First-principles data

Q: What does PBE+D3(BJ) give for ordered Mg0.5Zn0.5Br2 [P2/m]?
A: The hole conductivity effective mass (directional harmonic mean) is 1.125 mₑ, the G_VRH is 11.46 GPa, the Young's modulus (Voigt–Reuss–Hill average) is 29.24 GPa and the Voigt-Reuss-Hill Poisson ratio ν_VRH is 0.276.

Q: What does SCAN give for zirconium silicate [Pmn2_1]?
A: The hole conductivity effective mass (directional harmonic mean) is 1.838 mₑ.

Q: What does r²SCAN give for In2N4ScY [Pm] ((001)-plane biaxial strain: +3%)?
A: The hole conductivity effective mass (directional harmonic mean) is 0.707 mₑ and the average in-plane stress (σxx + σyy)/2 (tensile > 0) is 11.10 GPa.

Task: estimate the r²SCAN result for ordered In0.8Al0.2N [R3m].
Answer: hole conductivity effective mass (directional harmonic mean) 0.138 mₑ

Task: estimate the GGA-PBE result for lanthanum scandate [P3m1] (cell parameters taken from GdScO3) (remark: doubtful).
Answer: hole conductivity effective mass (directional harmonic mean) 1.937 mₑ

Task: estimate the LDA result for MgPb3Se2Te2 [P3m1].
Answer: hole conductivity effective mass (directional harmonic mean) 0.787 mₑ

Task: estimate the PBE+D3(BJ) result for InGa2BN4 [Cm] (at 5 GPa).
Answer: hole conductivity effective mass (directional harmonic mean) 0.454 mₑ

Task: estimate the r²SCAN result for BaPS3 [P2_1/c].
Answer: hole conductivity effective mass (directional harmonic mean) 1.311 mₑ

Q: What does r²SCAN give for GeO2Pb [P4/nmm] (remark: doubtful)?
A: The hole conductivity effective mass (directional harmonic mean) is 1.151 mₑ.

Task: estimate the GGA-PBE result for ordered Na0.5Li0.5C [C2] (remark: doubtful).
Answer: hole conductivity effective mass (directional harmonic mean) 3.657 mₑ

Q: What does GGA-PBEsol give for CaO6SrZr2 [I-42m]?
A: The hole conductivity effective mass (directional harmonic mean) is 0.957 mₑ.

Task: estimate the revPBE+D3 result for SnGeO4 [P21/c] (+1% biaxial strain in the (001) plane).
Answer: hole conductivity effective mass (directional harmonic mean) 1.657 mₑ